Calculated properties

Calculations on an O vacancy with 2 N in place of 2 O beside it near the interface of amorphous Al2O3 on amorphous InGaZnO4 (0.2 Å into the amorphous InGaZnO4 from interface 1) with HSE (remark: one site in one model; a lower structure may be missing; involves a charge at which two N have bonded as N2 or its anion; includes a wider rearrangement of the stack; an unsure charge correction; not checked against measurements) yield a passivation reaction energy (negative if exothermic) exchanging atoms with N2 molecules and O2 molecules (Fermi level at mid-gap of amorphous InGaZnO4) of 4.49 eV.